Within PET-OMAD-S (machine-learned potential), In2SnPb (space group I-4m2) (-2% uniaxial strain along [010]) (remark: doubtful: it relaxed to a cell whose proportions differ from the given one's by over 8%) is found to have a volume of 27 Å³ per atom.

Within r²SCAN-L, W3VCN (space group Imm2, No. 44) (+3% (010) biaxial strain) is found to have a density of states within about 0.2 eV of the Fermi level of 0.430 states/eV per atom.

AuGaSTe (space group Cc, No. 9) was studied in DFT-PBEsol, where its formation energy equals -0.3 eV per atom.

Al3As2Sb (space group Imm2) (+1.5% biaxial strain in the (010) plane) was studied in DFT-PBEsol, where its lowest optical phonon at the zone centre (negative if imaginary) equals 73.07 cm⁻¹, its mean lattice thermal conductivity at 300 K equals 34.02 W/(m K) and its mean lattice thermal conductivity at 300 K with a single isotope of each element equals 34.52 W/(m K).

TiMoS2Te2 (space group P3m1) (+3% shear strain between [11-20] and [0001]) was studied in SCAN+rVV10, where its calculated band gap equals 0.0 eV.

Within DFT-r2SCAN, CoRh2Ir (space group I-4m2, No. 119) (remark: without LO-TO splitting) is found to have a highest zone-center phonon of 247 cm⁻¹.

TeSeO6 (space group R-3, No. 148) was studied in DFT-PBEsol, where its calculated band gap equals 1.0 eV.

ScY2P (space group R-3m) was studied in MACE-MPA-0 (machine-learned potential) (remark: without LO-TO splitting), where its highest zone-center phonon equals 291 cm⁻¹.